Relaxed structures from a DFT study of the ligand transfer O* + MoF6 → O-MoF5* + F*, which hands F to a top Mg atom (originally bonded to 5 O) on bare MgO(100)

They can include metastable forms and reference structures, such as a clean host or a free molecule. Learned potentials proposed many of the starting structures, and made any amorphous part.

A slab (F6Mg48MoO48), relaxed in r2SCAN+rVV10 with the first 32 atoms held:
103
Lattice="11.8655 0 0 0 11.8655 0 0 0 20" pbc="T T F"
O 1.464 1.476 6
O 4.431 1.476 6
O 7.397 1.476 6
O 10.364 1.476 6
Mg 2.948 2.96 6.04
Mg 5.915 2.96 6.04
Mg 8.881 2.96 6.04
Mg 11.847 2.96 6.04
O 1.464 4.442 6
O 4.431 4.442 6
O 7.397 4.442 6
O 10.364 4.442 6
Mg 2.948 5.926 6.04
Mg 5.915 5.926 6.04
Mg 8.881 5.926 6.04
Mg 11.847 5.926 6.04
O 1.464 7.408 6
O 4.431 7.408 6
O 7.397 7.408 6
O 10.364 7.408 6
Mg 2.948 8.892 6.04
Mg 5.915 8.892 6.04
Mg 8.881 8.892 6.04
Mg 11.847 8.892 6.04
O 1.464 10.375 6
O 4.431 10.375 6
O 7.397 10.375 6
O 10.364 10.375 6
Mg 2.948 11.859 6.04
Mg 5.915 11.859 6.04
Mg 8.881 11.859 6.04
Mg 11.847 11.859 6.04
Mg 7.391 1.476 8.121
Mg 10.366 1.465 8.111
O 2.932 2.978 8.06
O 8.898 2.956 8.109
Mg 1.501 4.419 8.052
Mg 7.393 4.448 8.117
Mg 10.38 4.445 8.134
O 5.913 5.929 8.124
O 8.889 5.933 8.106
Mg 1.468 7.398 8.137
Mg 4.438 7.408 8.12
Mg 7.391 7.411 8.115
Mg 10.349 7.42 8.104
O 2.945 8.889 8.111
O 5.916 8.896 8.108
O 8.872 8.898 8.105
O 11.84 8.888 8.111
Mg 1.461 10.372 8.106
Mg 4.432 10.382 8.117
Mg 7.39 10.374 8.11
Mg 10.353 10.366 8.11
O 2.936 11.855 8.117
O 5.918 11.857 8.115
O 8.882 11.85 8.105
O 11.84 11.854 8.116
Mg 1.501 1.511 8.177
Mg 4.41 1.52 8.168
O 0.011 2.977 8.177
O 5.927 2.961 8.156
Mg 4.405 4.408 8.203
O 0.006 5.904 8.161
O 2.923 5.911 8.173
O 4.436 1.366 10.208
O 10.336 1.434 10.214
O 7.455 1.456 10.206
Mg 8.914 2.974 10.187
O 10.386 4.446 10.202
O 7.46 4.469 10.209
Mg 5.939 5.938 10.216
Mg 8.865 5.941 10.191
O 1.454 7.404 10.214
O 7.396 7.417 10.228
O 4.46 7.462 10.223
O 10.316 7.454 10.197
Mg 2.952 8.914 10.194
Mg 5.913 8.9 10.197
Mg 8.86 8.897 10.194
Mg 11.837 8.9 10.193
O 1.451 10.353 10.222
O 4.423 10.365 10.223
O 7.394 10.373 10.227
O 10.352 10.366 10.226
Mg 2.926 11.844 10.188
Mg 5.915 11.835 10.207
Mg 8.87 11.834 10.193
Mg 11.821 11.795 10.198
O 1.393 1.408 10.265
Mg 11.763 2.831 10.302
O 4.42 4.527 10.25
Mg 3.063 6.056 10.311
Mg 11.709 6.061 10.257
Mg 6.123 2.973 10.354
O 1.376 4.49 10.722
Mg 3.745 2.898 11.183
F 5.412 2.897 12.141
F 11.808 3.175 12.42
F 2.71 5.832 12.432
F 11.819 5.934 12.353
Mo 1.272 4.553 12.525
F 2.585 3.136 12.725
F 1.149 4.722 14.36
